Simulation summary

One Xe atom in glassy GeSe2 (at the bottleneck of one simulation cell, centered 2.04 Å from the nearest atom of the unperturbed glass, shortest guest–host contact Xe···Se 3.29 Å) was studied in r2SCAN+rVV10 (remark: not checked against measurements; a learned potential made the glass; the top is approximate, as no saddle converged), where its permeation energy barrier ΔE_perm (top of the easiest pathway through the glass, with the free gas as zero) equals 1.24 eV, its diffusion energy barrier ΔE_diff (top of the easiest pathway through the glass, with the lowest-energy site as zero) equals 1.33 eV and its ZPE correction to the permeation barrier equals 0.01 eV.